hydroxylated monoclinic HfO2(-111), with 2.3 terminal OH and 2.3 bridging OH per nm², N atom (bonded to 2 C and Si, and to Hf of the surface) of intact adsorbed SiMe2(NMe2)2, coverage 0.76 per nm²
functional: r2SCAN ΔSCF on r2SCAN+rVV10 geometries
remark: its lab check passed, but had no case like this
N 1s BE (vs. E_vac of the adsorbate-free surface, one-point calibration to experiment): 404.07 eV

Ru(0001) with one hcp-bound O atom per four top-layer Ru atoms (2×2 periodicity), N atom (bonded to 2 C and Si) of intact adsorbed SiH3(NiPr2), adsorption density 0.99 nm⁻²
functional: RPBE ΔSCF on r2SCAN+rVV10 geometries
remark: its lab check passed, but had no case like this; at best metastable, as a reacted form is lower; the hole is probably overscreened in this small cell
N 1s core-level binding energy relative to EF (calibrated against one experimental peak): 398.09 eV

AlN(10-10) surface with every topmost Al capped by one NH2 and every topmost N by one H, surface N atom (bonded to 2 H and Al, and to Al of the adsorbate; donating 2 H bonds to N; level with the adsorbate-free surface's top heavy atom) beside the adsorbed product of the step N-AlMe2* + NH3 → N-AlMe(NH2)* + CH4 (earlier: AlMe3 monomer binds at N-H and loses Me as CH4), adsorption density 1.08 nm⁻²
functional: r2SCAN ΔSCF on r2SCAN+rVV10 geometries
remark: its lab check passed, but had no case like this; the product may have lower forms
N 1s BE (vs. E_vac of the adsorbate-free surface, one-point calibration to experiment): 402.68 eV
N 1s chemical shift referenced to the substrate's own N 1s line: 1.81 eV
N 1s CLS in the initial-state approximation, relative to the substrate peak: 0.75 eV
N 1s XPS shift due to final-state effects, measured from the substrate's own peak: 1.06 eV

α-cristobalite SiO2(101) with 4.9 single silanols per nm², N atom (in C9H24HfN3; bonded to 2 C and Hf; one of 3 alike) of the adsorbed product of the step O-H* + Hf(NEtMe)4 → O-Hf(NEtMe)3* + HNEtMe, coverage 0.61 per nm²
functional: r2SCAN ΔSCF on r2SCAN+rVV10 geometries
remark: its lab check passed, but had no case like this; the product may have lower forms
N 1s BE (vs. E_vac of the adsorbate-free surface, one-point calibration to experiment): 402.93 eV

hydroxylated monoclinic ZrO2(-111), with 4.5 bridging OH per nm², N atom (in C6H17N2OZr; bonded to 2 C and Zr, and to Zr of the surface) of the adsorbed product of the step O-Zr(NEtMe)3* + H2O → O-Zr(NEtMe)2(OH)* + HNEtMe (earlier: Zr(NEtMe)4 binds at O-H and loses NEtMe as HNEtMe), coverage 0.75 per nm²
functional: r2SCAN ΔSCF on r2SCAN+rVV10 geometries
remark: its lab check passed, but had no case like this; the product may have lower forms
N 1s BE (vs. E_vac of the adsorbate-free surface, one-point calibration to experiment): 402.71 eV

Si-terminated bare CoSi2(111) surface (outermost trilayer Si-Co-Si), N atom (bonded to 3 Si of the surface) of adsorbed atomic N, adsorption density 0.91 nm⁻²
functional: PBEsol ΔSCF on r2SCAN+rVV10 geometries
remark: its lab check passed, but had no case like this; a bond of the surface opens
N 1s core-level binding energy relative to EF (calibrated against one experimental peak): 396.82 eV

β-Si3N4(0001) termination carrying 6.0 NH2 + 6.0 NH per nm², surface N atom (bonded to H and Si, and to Hf of the adsorbate; accepting an H bond from N; 0.1 Å above the adsorbate-free surface's top heavy atom) beside the adsorbed product of the step N-Hf(NH2)2(NEtMe)* + NH3 → N-Hf(NH2)3* + HNEtMe (earlier: Hf(NEtMe)4 binds at N-H and loses NEtMe as HNEtMe, then NH3 replaces the grafted group's NEtMe with NH2, releasing HNEtMe (twice)), adsorption density 0.67 nm⁻²
functional: r2SCAN ΔSCF on r2SCAN+rVV10 geometries
remark: its lab check passed, but had no case like this; the product may have lower forms
N 1s BE (vs. E_vac of the adsorbate-free surface, one-point calibration to experiment): 400.29 eV
N 1s chemical shift referenced to the substrate's own N 1s line: -0.13 eV
N 1s CLS in the initial-state approximation, relative to the substrate peak: -0.30 eV
N 1s XPS shift due to final-state effects, measured from the substrate's own peak: 0.17 eV

pristine p(2×2)-reconstructed Si(100) with buckled dimers, N atom (bonded to 2 C and Si, and to Si of the surface) of intact adsorbed SiH3(NMe2), adsorption density 0.85 nm⁻²
functional: HSE06 ΔSCF on r2SCAN+rVV10 geometries
remark: its lab check passed, but had no case like this; at best metastable, as a reacted form is lower
N 1s BE (vs. E_vac of the adsorbate-free surface, one-point calibration to experiment): 405.17 eV

Rh(111) (clean surface), N atom (bonded to 2 C and Sn, and to Rh of the surface; one of 2 alike) of intact adsorbed Sn(NMe2)4, adsorption density 1.01 nm⁻²
functional: RPBE ΔSCF on r2SCAN+rVV10 geometries
remark: its lab check passed, but had no case like this; partly dissociated, with a bond stretched by over 18%; at best metastable, as a reacted form is lower
N 1s core-level binding energy relative to EF (calibrated against one experimental peak): 397.62 eV

GaN(0001) with H2O adsorbed on a quarter of the first-layer Ga atoms and OH on all the others
functional: HSE06 ΔSCF on r2SCAN+rVV10 geometries
remark: its lab check passed, but had no case like this; the slab has an unscreened polarization field; the surface is metastable, as it has a lower form
N 1s core-electron binding energy (CEBE) in the slab interior at ~6 Å depth, referred to vacuum and anchored to one measured line: 402.36 eV

TiN(111) slab capped by a complete O plane in place of the next N plane, with one O–H bond per three capping O atoms, N atom (bonded to 2 H, and to Ti of the surface) of intact adsorbed NH2, adsorption density 1.08 nm⁻²
functional: RPBE ΔSCF on r2SCAN+rVV10 geometries
remark: its lab check passed, but had no case like this; an idealized termination; at best metastable, as a reacted form is lower; a bond of the surface opens; the hole is probably overscreened in this small cell
N 1s core-level binding energy relative to EF (calibrated against one experimental peak): 398.74 eV
N 1s chemical shift referenced to the substrate's own N 1s line: 1.53 eV

W(110) (clean surface), N atom (bonded to H, N and C, and to W of the surface) of intact adsorbed 1,2,4-triazole, adsorption density 0.88 nm⁻²
functional: r2SCAN ΔSCF on r2SCAN+rVV10 geometries
remark: its lab check passed, but had no case like this
N 1s core-level binding energy relative to EF (calibrated against one experimental peak): 400.52 eV

clean NiAl(110), N atom (bonded to 2 C, and to Al of the surface) of intact adsorbed pyridine, adsorption density 1.08 nm⁻²
functional: RPBE ΔSCF on r2SCAN+rVV10 geometries
remark: its lab check passed, but had no case like this
N 1s core-level binding energy relative to EF (calibrated against one experimental peak): 399.25 eV

O-covered Mo(110) (0.50 ML, threefold sites, 2×1), N atom (in C8H24N4Ta; bonded to 2 C and Ta; one of 3 alike) of reacted Ta(NMe2)5 (split into C8H24N4Ta (on Mo and O) and C2H6N (on Mo)), adsorption density 0.89 nm⁻²
functional: r2SCAN ΔSCF on r2SCAN+rVV10 geometries
remark: its lab check passed, but had no case like this; other products may be lower; the hole is probably overscreened in this small cell
N 1s core-level binding energy relative to EF (calibrated against one experimental peak): 398.43 eV

clean RuAl(110), N atom (bonded to 3 H, and to Ru of the surface) of intact adsorbed NH3, adsorption density 1.00 nm⁻²
functional: RPBE ΔSCF on r2SCAN+rVV10 geometries
remark: its lab check passed, but had no case like this
N 1s core-level binding energy relative to EF (calibrated against one experimental peak): 400.20 eV

bare a-InGaZnO4, N atom (in H8NSi3; bonded to 3 Si, and to Zn of the surface) of reacted trisilylamine (split into H8NSi3 (on O and Zn) and H (on Ga)), adsorption density 0.86 nm⁻²
functional: HSE06 ΔSCF on r2SCAN+rVV10 geometries
remark: its lab check passed, but had no case like this; one small patch, and a learned potential made the glass; other products may be lower
N 1s BE (vs. E_vac of the adsorbate-free surface, one-point calibration to experiment): 404.73 eV

bare Co(0001), N atom (in N2; bonded to N, and to Co of the surface) of reacted N2O (split into N2 (on Co) and O (on Co)), coverage 1.19 per nm²
functional: PBEsol ΔSCF on r2SCAN+rVV10 geometries
remark: other products may be lower
N 1s core-level binding energy relative to EF (calibrated against one experimental peak): 400.22 eV

SiO2 over Si3N4, mean line of the regular N atoms inside the amorphous Si3N4 in a stack
functional: PBEsol ΔSCF on HSE06 geometries
remark: one small model of the interface
N 1s photoelectron binding energy Eb (from the a-Si3N4 valence-band top, scale anchored to one experimental line): 396.85 eV

clean MgO(100), N atom (bonded to 2 C and Hf) of intact adsorbed Hf(NMe2)4, adsorption density 0.71 nm⁻²
functional: PBEsol ΔSCF on r2SCAN+rVV10 geometries
remark: its lab check passed, but had no case like this
N 1s BE (vs. E_vac of the adsorbate-free surface, one-point calibration to experiment): 402.11 eV

hydroxylated hexagonal La2O3(0001) (10.0 OH/nm²), N atom (in C6H18HfN3; bonded to 2 C and Hf; accepting an H bond from O; one of 3 alike) of the adsorbed product of the step O-H* + Hf(NMe2)4 → O-Hf(NMe2)3* + HNMe2, adsorption density 0.83 nm⁻²
functional: HSE06 ΔSCF on r2SCAN+rVV10 geometries
remark: its lab check passed, but had no case like this; one of several forms of this termination; the surface is metastable, as it has a lower form; the product may have lower forms; a little less sure, as it converged slowly
N 1s BE (vs. E_vac of the adsorbate-free surface, one-point calibration to experiment): 401.01 eV

clean C54-TiSi2(001) slab, N atom (in C2H6N; bonded to 2 C, and to Ti of the surface; one of 2 alike) of reacted Sn(NMe2)4 (split into C2H6NSn (on Si and Ti), 2 × C2H6N (on Ti) and C2H6N (on Si)), adsorption density 0.64 nm⁻²
functional: PBEsol ΔSCF on r2SCAN+rVV10 geometries
remark: its lab check passed, but had no case like this; the thin slab distorts; the surface is metastable, as it has a lower form; other products may be lower
N 1s core-level binding energy relative to EF (calibrated against one experimental peak): 398.05 eV

(001)-oriented anatase TiO2 after surface hydroxylation (4.7 × 10¹⁴ terminal OH groups/cm²), N atom (in C8H25HfN4; bonded to 2 C and Hf; one of 2 alike) of reacted Hf(NMe2)4 (turned into C8H25HfN4 (with H from the slab, on O and Ti)), adsorption density 0.78 nm⁻²
functional: HSE06 ΔSCF on r2SCAN+rVV10 geometries
remark: its lab check passed, but had no case like this; the real surface's full reconstruction is left out; other products may be lower
N 1s BE (vs. E_vac of the adsorbate-free surface, one-point calibration to experiment): 403.01 eV

TaN(100) (cubic, clean, distorted), surface N atom (bonded to 5 Ta; 0.6 Å below the surface's top heavy atom; one of 12 alike)
functional: r2SCAN ΔSCF on r2SCAN+rVV10 geometries
remark: its lab check passed, but had no case like this; the thin slab distorts; the surface is metastable, as it has a lower form; the slab is probably too thin, so it may be 0.4 eV off
N 1s core-level binding energy relative to EF (calibrated against one experimental peak): 397.33 eV
N 1s chemical shift referenced to the substrate's own N 1s line: -1.10 eV
N 1s CLS in the initial-state approximation, relative to the substrate peak: -0.97 eV
N 1s XPS shift due to final-state effects, measured from the substrate's own peak: -0.13 eV

clean (0001)-oriented α-Al2O3 surface, N atom (in C4H12NSi; bonded to 2 C and Si, and to Al of the surface) of reacted SiH3(NEt2) (split into C4H12NSi (on Al and O) and H (on Al)), adsorption density 0.73 nm⁻²
functional: HSE06 ΔSCF on r2SCAN+rVV10 geometries
remark: its lab check passed, but had no case like this; other products may be lower
N 1s BE (vs. E_vac of the adsorbate-free surface, one-point calibration to experiment): 404.54 eV

orthorhombic-phase Hf0.5Zr0.5O2 with TiN(111) top and bottom electrodes and 5.6 O atoms added per nm², N atom (bonded to 1 Al at 2.04 Å and 5 Ti at 2.07 to 2.23 Å; bonded to the added Al; 1.0 Å into the electrode from the electrode's outer plane that the polarization points towards) at Al on Ti's site (in the electrode's outer plane that the polarization points towards) in a stack
functional: r2SCAN ΔSCF
remark: atoms' shifts narrowly missed their lab check; one small model of the interface; the oxide has a head-to-head domain wall
N 1s core-level binding energy referenced to EF and calibrated against one experimental peak: 397.36 eV
N 1s core-level shift (CLS) referenced to the mean binding energy within the electrode in the absence of the defect: 0.38 eV

amorphous HfO2 between TaN(001) electrodes with 4.8 more O per nm², N atom (bonded to 5 Ta at 2.15 to 2.36 Å; in the electrode's outer plane) in a stack
functional: r2SCAN ΔSCF
remark: atoms' shifts narrowly missed their lab check; one small model of the interface; the stack has a lower, rebuilt form
N 1s core-level binding energy referenced to EF and calibrated against one experimental peak: 397.29 eV
N 1s chemical shift from the mean binding energy in the electrode interior: -0.73 eV

bare Cu(111), N atom (bonded to 2 C, and to Cu of the surface) of intact adsorbed pyridine, coverage 1.14 per nm²
functional: PBEsol ΔSCF on r2SCAN+rVV10 geometries
remark: its lab check passed, but had no case like this
N 1s core-level binding energy relative to EF (calibrated against one experimental peak): 399.27 eV

amorphous Al2O3 sandwiched between TiN(001) electrodes with 5.2 additional O atoms/nm², N atom (bonded to 5 Ti at 2.04 to 2.16 Å; 4.0 Å from the defect's centre; in the electrode's outer plane) at Y on Al's site (3.6 Å into the amorphous Al2O3 from the electrode's outer plane) in a stack
functional: r2SCAN ΔSCF
remark: atoms' shifts narrowly missed their lab check; one small model of the interface; the stack has a lower, rebuilt form; includes a wider rearrangement of the stack; atoms move off their sites
N 1s core-level binding energy referenced to EF and calibrated against one experimental peak: 396.30 eV
N 1s core-level shift (CLS) referenced to the mean binding energy within the electrode in the absence of the defect: -0.99 eV

monoclinic ZrO2(010) between TiN(001) electrodes with 5.5 more O per nm², N atom (bonded to 6 Ti at 2.10 to 2.20 Å; 2.9 Å from the defect's centre; 4.3 Å into the electrode from the electrode's outer plane) at O on N's site (4.3 Å into the electrode from the electrode's outer plane) in a stack
functional: LAK ΔSCF on r2SCAN geometries
remark: atoms' shifts narrowly missed their lab check; one small model of the interface
N 1s core-level binding energy referenced to EF and calibrated against one experimental peak: 397.07 eV
N 1s core-level shift (CLS) referenced to the mean binding energy within the electrode in the absence of the defect: -0.05 eV